Simulation summary

According to r2SCAN+rVV10, SiH(NMe2)3 adsorbed on fluorinated rutile TiO2(110), with 5.2 terminal F and 5.2 bridging F per nm² (coverage 0.87 per nm², intact) (remark: the gap nearly closes, so it's sensitive to the cell and method; the surface is metastable, as it has a lower form; at best metastable, as a reacted form is lower in r2SCAN+rVV10) has a shortest nonbonded distance from adsorbate H to surface Ti of 3.30 Å and a largest change in Si-N bond length on adsorption of 0.021 Å.